{"compound": "zinc-blende SiGe", "space_group": "F-43m", "method": "AFQMC", "atomisation energy per atom [eV per atom]": 4.369}
{"compound": "Ca₃ZnAg₂", "space_group": "P4/mmm", "method": "PET-MAD-S 1.6 (machine-learned potential)", "bulk elastic modulus [GPa]": 41}